First-principles data

- a Si dangling bond (backed by two C and one O) with added H near the interface of SiO2 on 3C-SiC(001), 0.8 Å into the 3C-SiC from interface 1: r²SCAN (remark: one site in one model; shallow levels aren't counted; a lower structure may be missing) stable charge across the gap of 3C-SiC 0.00 e